First-principles data

| Compound | Space group | Theory | DOS effective mass md* of the conduction band [m₀] | Conduction-band effective DOS at 300 K [per cm³] | CB1–CB2 separation within the CBM spin channel [eV] | E_CBM(opposite spin) − E_CBM [eV] | Hole effective mass mp* [m₀] | Valence band DOS mass [m₀] |
|---|---|---|---|---|---|---|---|---|
| LaBi3Mn4O12 | Pm, no. 6 | r2SCAN+U | 1.4 | 4.2e+19 | 1.02 | 2.07 | 2.2 | 3.2 |